Simulation summary

monoclinic Sr2ZnSbO6 (P2_1/c, No. 14)
functional: DFT-HSE06
calculated band gap: 0.00 eV

triclinic vanadyl difluoride (P1, No. 1)
functional: r²SCAN+U
C44: 61.9 GPa
C55: 56.7 GPa
C66: 56.1 GPa
C14: 27.4 GPa
C15: 0.7 GPa
C16: -0.4 GPa

monoclinic AgPdCl6 (C2/c, No. 15)
functional: r²SCAN+rVV10 shifted to the HSE06 gap
refractive index at 589 nm at 25° to the c axis: 2.49
RI at 589 nm (vibration direction 28° from a): 2.70
refractive index n along [010] at λ = 589 nm: 3.06

Cu2CdI3Br (Cm)
functional: r²SCAN+rVV10 shifted to the HSE06 gap
RI at 589 nm (vibration direction 38° from a): 2.26
refractive index n along [010] at λ = 589 nm: 2.31
refractive index at 589 nm at 36° to the c axis: 2.31